Calculated properties

Within DFT-r2SCAN, a neutral H interstitial defect ($\mathrm{H_{i}}$) in CuGa$_2$Te$_4$ (I$\bar{4}$2m, No. 121) (35-atom cell) is found to have a max. displacement of host atoms of 0.081 angstrom.